Crystal & Space group & Theory & Result \\
\hline
Mg$_3$Ir & P6$_3$cm, no. 185 & r2SCAN & average Bader volume of Mg 6.9 Å³; average Bader volume of Ir 52.3 Å³ \\
CoNi$_3$Zn & P2$_1$/m, no. 11 & r2SCAN & average Bader volume of Co 10.8 Å³; average Bader volume of Ni 11.2 Å³; average Bader volume of Zn 10.6 Å³ \\